Simulation summary

When an O atom (bonded to 3 In and 1 Ga at 1.92 to 2.28 Å) in a-InGaZnO4 cooled at a rate of 3 × 10¹² K/s (defect-free quenched configuration #8) is calculated with r2SCAN (remark: such values missed their lab check; a learned potential made the glass), the quadrupole coupling C_Q of ¹⁷O is -1.66 MHz and the field-gradient asymmetry η is 0.70.